Computed values

Calculations on the (100) face of Ni$_3$Pd$_5$Ag [I4mm, no. 107] with DFT-r2SCAN yield a surface energy σ of 1.30 J m-2.
With the RPA on the bulk modulus (on r²SCAN's orbitals), we obtain for ScNiCuAl [F-43m] a random phase approximation (RPA) bulk modulus B of 123 GPa.
Calculations on VAsO5 [P1] with DFT-r2SCAN yield a bulk modulus B of 8 GPa.
Calculations on ilmenite-type NiMnO3 [R-3] with r²SCAN+U yield a D$_{calc}$ of 5.67 g/cc and a decomposition energy (negative if stable) of -43 meV atom⁻¹.